Computed values

Crystal  Space group  Method  Resistivity at 300 K [μΩ cm]  expt.
D022 TiAl$_3$  -  DFT-PBEsol  10  TiAl3 (I4/mmm): resistivity = 20 μΩ cm (film, approximate value)
Cs-Au compound Cs$_2$Au  I4/mmm, #139  DFT (r2SCAN)  44  -
Ti$_2$ZnC MAX phase  -  DFT (r2SCAN)  28  -
NaCaNi$_2$N$_2$ (sodium calcium nickel nitride)  P$\bar{4}$m2, #115  DFT (r2SCAN)  3  -
V-Tc-Ru compound V$_2$TcRu  Fm$\bar{3}$m, #225  DFT-PBEsol  35  -
Sr-Ga-Al compound SrGaAl  P$\bar{6}$m2, #187  DFT-PBEsol  32  -
Ho-Ga compound HoGa$_2$  P6/mmm, #191  DFT (r2SCAN)  30  -
Mg$_3$BeAl$_3$Si$_2$ (magnesium beryllium aluminum silicide)  P$\bar{6}$2m, #189  DFT (r2SCAN)  18  -
Ta$_2$AuC (tantalum gold carbide)  P6$_3$/mmc, #194  DFT (r2SCAN)  20  -
Hf4GaAlC2  P-6m2  DFT (r2SCAN)  18  -
Li$_3$NiSi (lithium nickel silicide)  R3m, #160  DFT-PBEsol  11  -
Mg-Ni-Al compound MgNiAl$_2$  Cmcm, #63  DFT (r2SCAN)  8  -
Ni-Pd-Be compound NiPd$_2$Be$_3$  P4/mmm, #123  DFT (r2SCAN)  8  -
AgTaS$_2$ (silver tantalum sulfide)  P6$_3$/mmc, #194  DFT-PBEsol  138  -
YPd3H  P63/mmc  DFT-PBEsol  11  -
MgIr2Al  Fm-3m  DFT-PBEsol  2  -
YCuP$_2$ (yttrium copper phosphide)  P2$_1$/m, #11  DFT (r2SCAN)  31  -
Li-Pt-Be compound Li$_2$Pt$_3$Be  P$\bar{3}$m1, #164  DFT (r2SCAN)  6  -
SrCo$_2$GeSi  I4mm, #107  DFT-PBEsol  17  -
Ti2CSb  P63/mmc  DFT (r2SCAN)  27  -
Zr$_2$SiSb$_3$  P$\bar{4}$m2, #115  DFT-PBEsol  27  -
ZrNbCAs  P$\bar{3}$m1, #164  DFT-PBEsol  18  -
Hf$_2$CS MAX phase  -  DFT-PBEsol  12  -
Li-Mg-In-Al compound LiMg$_3$InAl  P4mm, #99  DFT-PBEsol  9  -